Calculations on a neutral hydrogen interstitial (H$_{i}$) in KHgAs (space group P6$_3$/mmc) (24-atom cell, from the pure elements) with PBE+D3 (remark: doubtful: it includes the strain energy of another functional's geometry) yield a formation enthalpy of 0.70 eV. In the lab, undoped SiC (2H, P63mc) shows a band gap of 3.2 eV. With DFT-PBE, we obtain for a neutral missing silicon atom (V$_{Si}$) in wurtzite SiC (36-atom cell) (remark: doubtful: the moment doesn't fit the electron count, so bands are partly filled on this k-mesh) a theoretical largest E$_g$ near the Fermi energy of 1.565 eV and a theoretical HOMO-LUMO gap of 0.000 eV. With PET-MAD-S 1.6 (machine-learned potential), we obtain for HfZrCN (space group P4/mmm) a heat of formation of -1.57 eV per atom. Calculations on Cs$_2$NaScF$_6$ (110) (space group Fm-3m) (12.1 Å film) with DFT (LDA) yield a mean nearest-neighbor separation of 2.198 Å, a separation of the film's two opposite outermost atomic planes of 11.63 Å and a separation of the closest pair of atoms of 1.923 Å. With DFT (LDA), we obtain for a sheet of Sb4Se3S3 (remark: doubtful: the cell and its end members may not have kept one structure) a mixing energy relative to isostructural Sb$_2$S$_3$ and Sb$_2$Se$_3$ sheets of 6.787 meV/atom. With HSE06@PBE, we obtain for an atomically thin sheet of 1T-SnSe$_2$ (1 layer) an ionisation energy of 6.39 eV. Calculations on MgZnSc4S8 (space group F-43m) with mBJ yield an effective mass of electrons of 0.53 m₀. Experiment gives undoped NaNbO3 (perovskite, Pbcm) a band gap of 3.3 eV. With PBE0, we obtain for Hf substituting for Nb in NaNbO3 (space group R3c) (1 in 6) a theoretical largest E$_g$ near the Fermi energy of 3.665 eV, a theoretical HOMO-LUMO gap of 0.566 eV and a highest spin moment of any atom of 0.169 μ_B.